DFT results

With r2SCAN+rVV10, we obtain for LaCuTe2 (P2/m) (at 300 K) a phonon frequency below which 50% of the heat is carried for a grain size of 100 nm of 40 cm-1 and a phonon frequency below which 90% of the heat is carried for a grain size of 100 nm of 95 cm-1. Calculations on Sc3SbTe3 (I4132, No. 214) (T/K = 600) with r2SCAN+rVV10 yield a phonon frequency below which 50% of the heat is carried for a grain size of 100 nm of 57 cm-1 and a phonon frequency below which 90% of the heat is carried for a grain size of 100 nm of 124 cm-1. Calculations on dysprosium tantalate (P2/c, No. 13) (T/K = 600) with r2SCAN yield a phonon frequency below which 50% of the heat is carried for a grain size of 100 nm of 84 cm-1 and a phonon frequency below which 90% of the heat is carried for a grain size of 100 nm of 441 cm-1. With r2SCAN, we obtain for EuZnSbF (P4/nmm, No. 129) (T/K = 300) a phonon frequency below which 50% of the heat is carried for a grain size of 100 nm of 50 cm-1 and a phonon frequency below which 90% of the heat is carried for a grain size of 100 nm of 100 cm-1. Calculations on Sr3Pt2O6 (C2/c, No. 15) (T/K = 300) with r2SCAN yield a phonon frequency below which 50% of the heat is carried for a grain size of 100 nm of 66 cm-1 and a phonon frequency below which 90% of the heat is carried for a grain size of 100 nm of 201 cm-1. Calculations on YAuO3 (P21/m, No. 11) (T/K = 600) with r2SCAN yield a phonon frequency below which 50% of the heat is carried for a grain size of 100 nm of 90 cm-1 and a phonon frequency below which 90% of the heat is carried for a grain size of 100 nm of 279 cm-1. Calculations on Ba2NdSbO6 (R-3, No. 148) (T/K = 300) with r2SCAN yield a phonon frequency below which 50% of the heat is carried for a grain size of 100 nm of 130 cm-1 and a phonon frequency below which 90% of the heat is carried for a grain size of 100 nm of 400 cm-1. With r2SCAN+U, we obtain for Sr3CoInO6 (R-3c, No. 167) (T/K = 300) a phonon frequency below which 50% of the heat is carried for a grain size of 100 nm of 89 cm-1 and a phonon frequency below which 90% of the heat is carried for a grain size of 100 nm of 213 cm-1.